First-principles data

We ran r2SCAN on a (110) slab of Ru2NiAl3 (space group P4/mmm, No. 123) (8.4 Å thick) and found that its average nearest-neighbor distance is 2.503 Å, its height difference between the highest and lowest nuclei in the film is 6.355 Å and its minimum distance between any two atoms is 2.414 Å.
We ran HSE06 on a Sn_Al center in Cu3AlTe4 (space group P-43m, No. 215) (sublattice concentration 1/4) and found that its average DOS within approximately ±0.4 eV of the Fermi level is 0.430 states/eV per atom.
We ran HSE06 on a (11-20) slab of FeCo3 (space group R-3m, No. 166) (3.7 Å thick) (remark: doubtful: it includes the strain energy of another functional's geometry) and found that its surface energy per unit area is 2.2 J m-2.
When a (110) slab of CoNi4 (space group I4/m, No. 87) (3.9 Å thick) is calculated with r2SCAN+rVV10, the average DOS within approximately ±0.2 eV of the Fermi level is 0.835 states/eV per atom, the near-E_F spin polarization is -72.74 % and the largest local magnetic moment (spin contribution) is 2.088 μB.
When Ca8As5S (space group I-4, No. 82) is calculated with PBEsol+D3(BJ), the average DOS within approximately ±0.4 eV of the Fermi level is 0.483 states/eV per atom.
When the (11-20) surface of Ca2MgO3 (space group P-3m1) (8.1 Å film) is calculated with HSE06, the surface energy per unit area is 1.6 J m-2.
We ran PBEsol on a Pb_Al center in gamma-TiAl (space group P4/mmm, No. 123) (sublattice concentration 1/16) and found that its substitution energy is 0.9 eV.
We ran PBEsol on NaCd2InS4 (space group I-42m) and found that its unit-cell parameter a is 6.035 Å, its unit-cell edge length c is 11.24 Å, its density is 3.982 g/cm^3, its average nearest-neighbor distance is 2.510 Å and its mean interatomic distance between sodium and its 4 nearest neighbouring atoms is 2.689 Å.
We ran SevenNet-0 (machine-learned potential) on a Ge_Sn center (6-fold site) in CaSn2O4 (space group Imma, No. 74) (sublattice concentration 1/8) and found that its substitution energy is 0.1 eV.
When an Ir_Ge center in tetragonal GeO2 (sublattice concentration 1/16) is calculated with HSE06, the substitution energy is 3.1 eV.
When an As_i (q = 0) center in MoAs (space group P3m1, No. 156) (36-atom simulation cell, As-rich chemical potentials) is calculated with PET-OMAD-S (machine-learned potential), the formation energy is 5.3 eV.
We ran r2SCAN on a (100) slab of Sr2Fe2OSe2F2 (space group I4/mmm, No. 139) (4.0 Å thick) and found that its largest local magnetic moment (spin contribution) is 3.388 μB.
We ran mBEEF on a Sb_i (q = 0) center in La2ZrRh4Sb3 (space group P-4m2, No. 115) (30-atom cell, μ_i = μ_i(pure element)) (remark: doubtful: it includes the strain energy of another functional's geometry) and found that its formation energy is 2.4 eV.
When a (11-20) slab of RbIrPoO6 (space group P312, No. 149) (5.5 Å thick) is calculated with r2SCAN+rVV10 (remark: doubtful: it includes the strain energy of another functional's geometry), the surface energy per unit area is 0.5 J m-2.
We ran PET-OMAD-S (machine-learned potential) on ordered Ba0.2Ca0.8Te (space group C2/m, No. 12) and found that its Hill-averaged shear modulus G_H is 21.92 GPa, its aggregate Young's modulus Y (VRH) is 54.33 GPa, its Poisson's ratio (Voigt–Reuss–Hill average) is 0.239, its polycrystalline longitudinal sound velocity is 3.698 km s⁻¹, its v_t (polycrystal) is 2.165 km s⁻¹ and its Debye temperature derived from elastic moduli is 222.3 K.
Experimentally, Ca2SnO4 (Pbam) has a band gap of 5.05 eV. We ran B1WC on Ca2SnO4 (space group Pbam, No. 55) and found that its calculated maximum bandgap in the neighbourhood of the Fermi energy is 4.331 eV and its calculated electronic gap between occupied and empty levels is 4.331 eV.